Calculated properties

WCl4 (space group C2/m, monoclinic) was studied in RPBE//rev-vdW-DF2 (remark: not checked against measurements; has imaginary modes), where its ΔHf equals -0.7 eV/atom. Measurements on it find a formation enthalpy of -443.5 kJ/mol.
Within r2SCAN, the point defect Cd(Si) in 4H-SiC (charge-state-specific ground-state geometry) (remark: not checked against measurements) is found to have an algebraically smallest eigenvalue of Pij, the elastic dipole tensor, in the 0 charge state (positive if the crystal expands) of 11.7 eV, a second-largest principal component of the elastic dipole tensor for charge state 0 (positive if the defect expands the lattice) of 11.7 eV and a maximum eigenvalue of the elastic dipole tensor Pij for q = 0 (positive = expansive) of 20.1 eV.
The reaction OH* + Hhfac → hfac* + H2O (Hhfac = hexafluoroacetylacetone (enol)) on amorphous HfO2 with 6.7 OH/nm² (surface cell area 1.19 nm²) was studied in r2SCAN+rVV10 (remark: one patch of a glass that a learned potential made), where its H–O separation at the saddle point for the bond that forms equals 0.98 Å, its Hf–O separation at the saddle point for the bond that forms equals 3.04 Å, its dTS(O–H) of the bond cleaved in the reaction equals 1.93 Å, its dTS(Hf–O) of the bond cleaved in the reaction equals 2.16 Å and its lower bound on the imaginary frequency of the transition state equals 66 cm⁻¹.
tetragonal (P42/nmc) HfO2 with uncompensated O vacancies on 1.56% of the O sites (clamping: polar-phase (111) plane at 0% biaxial strain, orientation: lowest in energy for this phase, cell: Hf32O63) was studied in HSE06 on r2SCAN+rVV10 geometries (remark: the same calculation in r2SCAN+rVV10 missed its lab check), where its ΔE relative to the polar Pca2_1 film equals 74.0 meV per formula unit.